a-InGaZnO₄ (low density, 4.75 g/cc), Zn atom (bonded to 3 O; 3.68 Å from the defect) at an O vacancy holding two H (charge 0; as two H on metals; the missing O was bonded to 2 In, 1 Ga and 1 Zn; nearest metals Zn at 2.0 Å, Ga at 2.4 Å, In at 2.5 Å, In at 2.5 Å and Ga at 3.3 Å)
functional: HSE06 on r²SCAN geometries
remark: such values missed their lab check; a learned potential made the glass
quadrupole coupling C_Q of ⁶⁷Zn: -52.7 MHz

amorphous InGaZnO_x (In/Ga/Zn molar ratio 1/3/6), In atom (bonded to 5 O; 2.65 Å from the defect) at interstitial H (charge +1; as a hydroxyl; nearest metals Ga at 2.4 Å, In at 2.6 Å, In at 2.6 Å, Zn at 2.7 Å and Zn at 2.9 Å)
functional: r2SCAN
remark: not checked against measurements; a learned potential made the glass; without the cell's charged background, about 0.2 eV higher per unit of positive charge; with the core hole its sign may differ
initial-state In 1s binding-energy shift (relative to its element's mean in the defect-free film): 0.01 eV
initial-state In 1s binding-energy shift (relative to the same atom without the defect): 0.09 eV

bare Ru(0001) slab, reaction SiH2(NEt2)2 → SiH(NEt2)2* + H* (SiH2(NEt2)2 = bis(diethylamino)silane) at a full inhibitor layer of (dimethylamino)trimethylsilane (bound by SiMe3(NMe2) → SiC5H14N* + ½ H2; 1.9 per nm²), 1.57 nm² supercell
functional: r²SCAN+rVV10
remark: the inhibitors move aside, over an unknown barrier
Bader charge of the reacting Ru atom at the transition state: -0.18 e
Bader charge of the reacting Si atom at the transition state: 2.06 e
Bader charge of the reacting H atom at the transition state: -0.21 e

formation of the [Mn(OH)₄(H₂O)₂]⁻ anion by H⁺ release from aqueous [Mn(OH)₃(H₂O)₃]
functional: PBE0-D3(BJ)/SMD//B3LYP-D4 with no outer waters and a literature proton hydration energy
remark: the same calculation in ωB97M-V/SMD missed its lab check; the method's mean absolute error on like measurements is 4.1 log units; a structure keeps a stray imaginary mode
pKa at 25 °C: 10.8

the reaction CH2NH2* → CHNH2* + H* on Si-terminated NiSi2(111)
functional: harmonic transition-state theory on rev-vdW-DF2
remark: this method missed its lab check on barriers
log10 of the forward rate constant in s⁻¹ (200 °C): 0.6
log10 of the forward rate constant in s⁻¹ (300 °C): 2.7
log10 of the forward rate constant in s⁻¹ (400 °C): 4.3
log10 of the backward rate constant in s⁻¹ (300 °C, per site at unit coverages): 7.4

reaction ScFCl₂(g) → ScFCl(g) + Cl(g)
functional: CCSD(T)//ωB97X-D3(BJ)
remark: not checked against measurements
bond dissociation energy at 0 K: 5.33 eV

amorphous SiO₂ surface bearing 4.1 OH groups per nm², reaction [C2H3O2]* + Ru(EtCp)(dmpd) → dmpd* + [C2H3O2]Ru(EtCp)* (Ru(EtCp)(dmpd) = (2,4-dimethylpentadienyl)(ethylcyclopentadienyl)ruthenium) at a full inhibitor layer of acetic acid (bound by AcOH + OH* → C2H3O2* + H2O; 3.4 per nm²), 1.45 nm² supercell
functional: ωB97M-V//r²SCAN+rVV10
remark: not checked against measurements; one patch of a glass that a learned potential made; the slab has a lower form
reaction energy (from the separated reactants to the adsorbed products): 0.23 eV
reaction energy (from the separated reactants to the separated products): 1.91 eV

Si0.5Ge0.5(100)-(2×1), with one H on each dimer atom, etch step (*Ge)(*GeH)(*Si)Si(OH) + H2O(g) → (*Ge)(*GeH)Si(OH)2 + *SiH (H2O breaking the Si-Si back bond), at the Si that starts bonded to O at 1.66, Si at 2.36, Ge at 2.40 and Ge at 2.47 Å, whose 2.36 Å bond breaks, 1.22 nm² cell
functional: transition-state theory on HSE06-D3(BJ)//r²SCAN+rVV10
remark: r2SCAN+rVV10 missed its lab check on barriers; one random arrangement of the alloy
log10 of the rate of crossing the barrier in s⁻¹ (from the gas at 1 Torr, per free site, 25 °C): -16.9
log10 of the rate of crossing the barrier in s⁻¹ (from the gas at 1 Torr, per free site, 250 °C): -8.8
log10 of the rate of crossing the barrier in s⁻¹ (from the gas at 1 Torr, per free site, 600 °C): -4.4
log10 of the rate constant of crossing the barrier in s⁻¹ (from the adsorbed state, 25 °C): -14.5
log10 of the rate constant of crossing the barrier in s⁻¹ (from the adsorbed state, 250 °C): -3.4
log10 of the rate constant of crossing the barrier in s⁻¹ (from the adsorbed state, 600 °C): 2.6

amorphous InGaZnO_x (In/Ga/Zn molar ratio 1/2/1), Ga atom (bonded to 4 O; 3.84 Å from the defect) at an O vacancy holding one H (charge -1; as H on metal; the missing O was bonded to 1 In and 2 Ga; nearest metals In at 1.6 Å, Ga at 1.7 Å, Ga at 2.0 Å, Zn at 3.4 Å and In at 3.8 Å)
functional: r2SCAN
remark: such values missed their lab check; a learned potential made the glass; metals trap two of the electrons, and in HSE06 such forms are almost never as stable as charge +1
quadrupole coupling C_Q of ⁷¹Ga: 19.0 MHz
field-gradient asymmetry η: 0.57

gas-phase reaction Al(nBu)Cl2 → AlCl2 + nBu
functional: CCSD(T)//PBE0-D3(BJ)
remark: not checked against measurements
bond dissociation enthalpy at 298 K: 335.4 kJ/mol

SiCl4 adsorbed on hydroxylated anatase TiO2(001), with 4.7 terminal OH per nm², coverage 0.78 per nm², intact
functional: r²SCAN+rVV10
remark: not checked against measurements; the real surface's reconstruction is left out
adsorption energy (negative if bound): -0.75 eV

SiGe (F-43m) with Sb replacing 1.56% of the Ge atoms (3.7×10²⁰ cm⁻³), ordered alloy, neutral dopants in a periodic supercell, undoped r2SCAN lattice parameters, without SOC
functional: r2SCAN
remark: not checked against measurements
energy of the conduction valley at L relative to the band edge (undoped host): 0.421 eV
change on doping in the energy of the conduction valley at L relative to the band edge: 0.003 eV

dissociation step *CH₂OH → *CH₂ + *OH on the (111) facet of Cu
functional: r²SCAN+rVV10//rev-vdW-DF2
remark: the same calculation in rev-vdW-DF2 missed its lab check
activation barrier from the adsorbed reactant: 0.95 eV

Zn/Hf co-substituted wurtzite AlN with cation-site fractions of 8.33% Zn and 8.33% Hf, single-domain (0001) epitaxial film, -1% biaxial strain, alloy modeled by one Al₄₀Zn₄Hf₄N₄₈ SQS
functional: r²SCAN+rVV10
remark: this method missed its lab check
piezoelectric constant d33,f of a clamped film (along its normal): 4.48 pm/V

WF₆ on bare CoSi₂(111) terminated by a Si-Co-Si trilayer, molecular adsorption, coverage 0.91 nm⁻²
functional: r²SCAN+rVV10
remark: at best metastable, as a reacted form is lower in r2SCAN+rVV10
deformation energy of the surface: 0.00 eV
deformation energy of the adsorbate: 0.01 eV
interaction energy of the deformed adsorbate and surface: -0.31 eV
nonlocal dispersion term of the adsorption energy: -0.22 eV

bare Pt(111), one impact of a neutral 4 eV Xe atom, incident at 45° from the normal, on a line that passes 0.44 Å from Pt at the top and 1.89 Å from Pt at the top, slab at 0 K, at the moment of the greatest force on the projectile
functional: RPBE on r²SCAN geometries
remark: not checked against measurements; one trajectory, not a mean
potential energy (relative to the slab at rest and the projectile far away): 2.24 eV

gaseous Zn(NH2)2, name: diamidozinc
functional: ωB97X-D3(BJ)
zero-point energy: 1.350 eV
lowest harmonic wavenumber: 163 cm-1
highest harmonic wavenumber: 3682 cm-1

non-defect Zn-O bond near the interface of a-InGaZn₄O₇ covered by a-Al₂O₃, 0.1 Å into the amorphous InGaZn4O7 from interface 2, total charge 0, reaction: Zn-O + H2 → Zn-H + H-O
functional: HISS + transition-state theory with a kT/h prefactor
remark: one path at one site in one model; not checked against measurements
log10 of the zero-point-corrected forward rate per second (at 125 °C): 0.9
log10 of the zero-point-corrected forward rate per second (at 400 °C): 6.0
log10 of the zero-point-corrected reverse rate per second (at 125 °C): -1.2
log10 of the zero-point-corrected reverse rate per second (at 400 °C): 4.8

Si(111) slab with a single H atom adsorbed on every top-layer atom, band of the twist of CH2 bonded to C and N (3 modes per cell) at the reacting site after the step Si-H* + Hf(NEtMe)4 → Si-Hf(NEtMe)3* + HNEtMe, cell area 1.2 nm²
functional: r²SCAN+rVV10
remark: the product may have lower forms
harmonic wavenumber (intensity-weighted mean): 1333 cm-1

Ir(111) (clean surface), C atom (in CH3Cl2Si; bonded to 3 H and Si) of reacted SiMeCl3 (split into CH3Cl2Si (on Ir) and Cl (on Ir)), surface concentration Γ = 0.98 nm⁻²
functional: r²SCAN+rVV10
remark: other products may be lower
bond length C-H: 1.09 Å
bond length C-Si: 1.86 Å
height above the adsorbate-free surface's top heavy atom: 3.5 Å

reaction 2 RuCp2(g) + 3 SiH3CH3(g) → Ru2Si3(s) + 23/2 C2H2(g) + 15/2 H2(g)
functional: RPBE//rev-vdW-DF2
remark: this method missed its lab check, putting depositions too far uphill
electronic reaction energy: 22.22 eV
reaction free energy with each gas at 1 bar (200 °C): 10.65 eV
reaction free energy with each gas at 1 bar (300 °C): 8.58 eV
reaction free energy with each gas at 1 bar (400 °C): 6.48 eV

wet-etch step in which HF in water breaks the Si-H bond of Si(OH)₂F-H, associative attack at 1 molar etchant, with 3 more water molecules included explicitly
functional: ωB97M-V/C-PCM//B3LYP-D4
remark: this method missed its lab check
Gibbs energy of the reactant complex relative to the separated reactants (25 °C): 19.4 kJ/mol
Gibbs energy of the first transition state relative to the separated reactants (Si-F forms and 2 H transfers, 25 °C): 37.9 kJ/mol
Gibbs energy of the intermediate relative to the separated reactants (adduct, 25 °C): 29.5 kJ/mol
Gibbs energy of the second transition state relative to the separated reactants (Si-H breaks and H transfer, 25 °C): 75.7 kJ/mol
Gibbs energy of the product complex relative to the separated reactants (25 °C): -79.6 kJ/mol

the reaction IrH(PF3)4(g) + 1/3 Si3H8(g) → IrSi(s) + 4 PF3(g) + 11/6 H2(g)
functional: optB88-vdW//rev-vdW-DF2
remark: this method missed its lab check, putting depositions too far uphill
electronic reaction energy: 0.52 eV
reaction free energy with each gas at 1 bar (200 °C): -2.87 eV
reaction free energy with each gas at 1 bar (300 °C): -3.50 eV
reaction free energy with each gas at 1 bar (400 °C): -4.12 eV

isolated neutral Ag–Pb atom pair, spin-polarized (unrestricted), lowest state found
functional: scalar-relativistic r²SCAN
net number of unpaired spins (1 Å apart): 1
net number of unpaired spins (1.1 Å apart): 1
net number of unpaired spins (1.2 Å apart): 1
net number of unpaired spins (1.3 Å apart): 3
net number of unpaired spins (1.4 Å apart): 3
net number of unpaired spins (1.5 Å apart): 3

O_i in a-In-Ga-O (In:Ga = 2:1), at a site where it rests at charge 0 as a peroxide ion, with O bonded to Ga at 2.02 Å, Ga at 2.02 Å, In at 2.30 Å, and O bonded to In at 2.20 Å, In at 2.21 Å, Fermi level at the conduction band minimum, against ½O2
functional: r2SCAN
remark: a learned potential made the glass; not checked against measurements, and a related check on crystals missed; a single hole may be bound too weakly; one site in one model
formation energy (charge -1): 0.38 eV

an isolated pair of neutral Pd and Re atoms, lowest electronic state found, relative to the separate atoms
functional: scalar-relativistic PBE0
remark: not checked against measurements
interaction energy (0.9 Å apart): 402.1 eV
interaction energy (1 Å apart): 242.4 eV

aqueous cleavage of the Si-O bond of Si(CH=CH2)(OH)2-OSiH3 (a cluster model of a low-k film or a silane's monolayer) by HF, associative attack at 1 molar etchant, with 3 more water molecules included explicitly
functional: ωB97M-V/SMD//B3LYP-D4
remark: this method missed its lab check
electronic energy of the reactant complex relative to the separated reactants: -36.7 kJ/mol
electronic energy of the first transition state relative to the separated reactants (Si-F forms and 2 H transfers): -6.5 kJ/mol
electronic energy of the first intermediate relative to the separated reactants (adduct): -19.5 kJ/mol
electronic energy of the second transition state relative to the separated reactants (H transfer): -17.5 kJ/mol
electronic energy of the second intermediate relative to the separated reactants (adduct): -23.8 kJ/mol
electronic energy of the third transition state relative to the separated reactants (Si-O breaks): -25.0 kJ/mol

amorphous InGaZnO_x (In/Ga/Zn molar ratio 10/1/1), O atom (bonded to 3 In at 2.05 to 2.15 Å), quenched sample no. 2, free of defects
functional: r2SCAN
remark: such values missed their lab check; a learned potential made the glass
quadrupole coupling C_Q of ¹⁷O: 4.84 MHz
field-gradient asymmetry η: 0.53

the gas-phase ion-pair formation e⁻ + GaHMe → GaMe⁺ + H⁻ + e⁻
functional: CCSD(T)//ωB97X-D3(BJ)
remark: not checked against measurements
thermochemical threshold energy at 0 K: 8.72 eV

amorphous Al2O3 with 7.2 F per nm², full inhibitor layer of aniline (bound by aniline → aniline*), 1.11 nm² cell, 0.9 molecules per nm²
functional: r²SCAN+rVV10
remark: one more molecule would fit; one patch of a glass that a learned potential made; the slab has a lower form
highest occupied level of the slab (relative to vacuum): -6.90 eV
lowest unoccupied level of the slab (relative to vacuum): -3.14 eV

first transition state in the aqueous cleavage of the Zn-O bond of Zn(OH)(H2O)2-OZn(OH)(H2O)2 (a cluster model of an oxide of In, Ga, Zn or Sn, such as IGZO or ITO) by oxalic acid, 3 further explicit waters, etchant at 1 mol/L, a path on which the metal first binds the new group; at this point: Zn-O forms
functional: ωB97M-V/SMD//B3LYP-D4
Zn-O Wiberg bond order (bond to the leaving group): 0.21
intrinsic atomic orbital charge on the central Zn: 1.56 e
intrinsic atomic orbital charge on the leaving O: -1.19 e

amorphous InGaZnO_x (In/Ga/Zn molar ratio 5/1/3), Zn atom (bonded to 5 O at 1.99 to 2.28 Å), quenched sample no. 1, free of defects
functional: r2SCAN
remark: such values missed their lab check; a learned potential made the glass
quadrupole coupling C_Q of ⁶⁷Zn: 17.6 MHz
field-gradient asymmetry η: 0.26